| Compound | Symmetry | Method | Magnetic moment per atom [Bohr magnetons per atom] |
|---|---|---|---|
| copper manganese antimonide | F4̄3m | DFT (r2SCAN) | 0.00 |
| FrAmCl₃ | I4/mcm | r2SCAN+rVV10 | 1.40 |
| NaAg₂TeCl₈ | P2/m | r2SCAN+rVV10 | 0.08 |
| RaFe₂(PO₄)₂ | P1̄ | r2SCAN+U | 0.00 |
| CsAgFeF₆ | Pnma | r2SCAN+U | 0.00 |
| SrN2 | I4/mmm | DFT (r2SCAN) | 0.00 |
| Cs3MoS4 | Pnma | r2SCAN+rVV10 | 0.00 |
| U₂PtSb₄ | P4̄m2 | r2SCAN+rVV10 | 0.00 |
| Bi2ZnCrO6 | Cm | r2SCAN+U | 0.00 |
| Rb₂CaMnI₆ | R3̄ | r2SCAN+U+rVV10 | 0.00 |
| SrAg₂RuF₈ | P2/m | DFT (r2SCAN) | 0.00 |
| Co₂MnTe₃ | P2₁/m | r2SCAN+rVV10 | 0.00 |